{"compound": "rhombohedral LaAlO3", "method": "DD-r²SCANH with spin-orbit coupling", "excess of the least direct gap over the band gap by DD-r2SCANH [eV]": 0.02}
{"compound": "rocksalt AgBr", "space_group": "Fm-3m", "method": "DD-r²SCANH with spin-orbit coupling", "excess of the least direct gap over the band gap by DD-r2SCANH [eV]": 1.81}
{"compound": "Hg3S2F2", "space_group": "I213", "method": "DD-r²SCANH with spin-orbit coupling", "excess of the least direct gap over the band gap by DD-r2SCANH [eV]": 0.16}
{"compound": "KI", "space_group": "P63/mmc", "method": "DD-r²SCANH with spin-orbit coupling", "excess of the least direct gap over the band gap by DD-r2SCANH [eV]": 0.00}
{"compound": "SrCa2I6", "space_group": "P-31m", "method": "DD-r²SCANH with spin-orbit coupling", "excess of the least direct gap over the band gap by DD-r2SCANH [eV]": 0.31}
{"compound": "Bi2WO6", "space_group": "Aea2", "method": "DD-r²SCANH with spin-orbit coupling", "excess of the least direct gap over the band gap by DD-r2SCANH [eV]": 0.00}
{"compound": "chalcopyrite AgAlS2", "method": "DD-r²SCANH with spin-orbit coupling", "excess of the least direct gap over the band gap by DD-r2SCANH [eV]": 0.01}
{"compound": "MoO3", "space_group": "Pc", "method": "DD-r²SCANH with spin-orbit coupling", "excess of the least direct gap over the band gap by DD-r2SCANH [eV]": 0.09}